1. CoPd3Pt4 (space group I4/mmm): r²SCAN principal EFG component Vzz at the Co site -4.32 ×10²¹ V/m², magnitude of e²qQ/h at the Co site 43.9 MHz, max. NQR freq. (Co) 9.41 MHz, principal EFG component Vzz at the Pt site -1.52 ×10²¹ V/m², ηQ(Pt) 0.45
2. Mg2AuBi (space group P4/mmm): r²SCAN principal EFG component Vzz at the Au site 11.3 ×10²¹ V/m², ηQ(Au) 0.00
3. LuAuGe (space group P63mc): r²SCAN principal EFG component Vzz at the Au site 9.86 ×10²¹ V/m², ηQ(Au) 0.00
4. Co3Rh2Pt2 (space group C2/m): r²SCAN principal EFG component Vzz at the Pt site 1.62 ×10²¹ V/m², ηQ(Pt) 0.47
5. Sr3PtAu3 (space group C2/m): r²SCAN principal EFG component Vzz at the Pt site 20.9 ×10²¹ V/m², ηQ(Pt) 0.33
6. Hf6AuSn2 (space group P-62m): r²SCAN principal EFG component Vzz at the Au site 27.4 ×10²¹ V/m², ηQ(Au) 0.00, magnitude of e²qQ/h at the Au site 363 MHz, max. NQR freq. (Au) 181 MHz
7. RhCu5Au2 (space group I4/mmm): r²SCAN principal EFG component Vzz at the Au site 7.73 ×10²¹ V/m², ηQ(Au) 0.00, magnitude of e²qQ/h at the Au site 102 MHz, max. NQR freq. (Au) 51.1 MHz
8. Sr4Ca3Pd2 (space group C2/m): r²SCAN principal EFG component Vzz at the Pd site 4.25 ×10²¹ V/m², ηQ(Pd) 0.56, magnitude of e²qQ/h at the Pd site 67.8 MHz, max. NQR freq. (Pd) 19.3 MHz
9. ScPtCuAu (space group I-4m2): r²SCAN principal EFG component Vzz at the Au site 11.4 ×10²¹ V/m², ηQ(Au) 0.00
10. NaPr2IrO6 (space group P21/c): r²SCAN principal EFG component Vzz at the Ir site 28.7 ×10²¹ V/m², ηQ(Ir) 0.13
11. Mg3Pt2Zn4 (space group P-3m1): r²SCAN principal EFG component Vzz at the Pt site -1.09 ×10²¹ V/m², ηQ(Pt) 0.00
12. ZrPtAg (space group I4mm): r²SCAN principal EFG component Vzz at the Pt site -16.9 ×10²¹ V/m², ηQ(Pt) 0.00